crystal, system, functional, remark, result
cluster of 5 Al atoms on Cu(100), not reacted with the substrate, RPBE, "the same calculation in r2SCAN+rVV10 missed its lab check; a larger cell may hold a lower, longer shape", energy of the heaped or upright form less the flat-lying form 0.07 eV
TiO2 in the rutile structure, "(101) film at 0% biaxial strain, space group P42/mnm, the ideal rutile cell's axes", PBEsol on r2SCAN+rVV10 geometries, this method missed its lab check, aa component of the electronic dielectric tensor 7.40; high-frequency dielectric constant along b 7.40; electronic (ion-clamped) permittivity along c 8.86
2H-MoTe2 (P63/mmc) with 12.5% of the Mo atoms replaced by Ta (1.6×10²¹ cm⁻³), "bulk layered structure, periodically repeated neutral impurities, r2SCAN+rVV10 lattice of the pure host, spin-orbit coupling not included", HSE06 on r2SCAN+rVV10 geometries, not checked against measurements, "valence-band shift ΔE_v relative to the undoped crystal, aligned at the host cores 0.182 eV; Bloch spectral weight of the VB edge 90 %; Ta-projected weight of the valence-band edge 7.7 %; VBM exchange splitting ΔE_ex (minority − majority) 0.085 eV; conduction-band shift ΔE_c relative to the undoped crystal, aligned at the host cores 0.091 eV; unfolded spectral weight of the conduction band minimum 93 %"
C14 ReBe2, "monocrystalline with (0001) top facet, current flow along [11-20], zero surface specularity", r2SCAN + a Boltzmann size-effect model, not checked against measurements; its bulk resistivity comes from a calculation that missed its lab check, "295 K resistivity of a square nanowire, 5 nm × 5 nm cross-section 37.4 uOhm cm; 295 K resistivity of a square nanowire, 10 nm × 10 nm cross-section 27.1 uOhm cm; 295 K resistivity of a square nanowire, 20 nm × 20 nm cross-section 22.0 uOhm cm"